{"formula": "Sn3Se4S2", "sg": "P-1", "xc": "r2SCAN+D3(BJ)", "remark": "doubtful: it includes the strain energy of another functional's geometry", "formation energy referenced to the P-3m1 phases of SnS2 and SnSe2 [meV/atom]": 3.549}